First-principles data

Compound, Symmetry, Case, Method, Calculated E_gap [eV]
tetragonal barium titanium tin oxide Ba2TiSnO6, #123, under 9 GPa pressure, PBE0, 4.1
tetragonal ordered Ba0.5Sr0.5Hf0.5Zr0.5O3, #129, -, r2SCAN0, 6.1
monoclinic Hf3Se4Te2, #12, under 1.5 GPa pressure, HSE06 hybrid DFT, 0.6
tetragonal lead calcium titanium oxide PbCaTi2O6, #123, under 8 GPa pressure, HSEsol, 3.2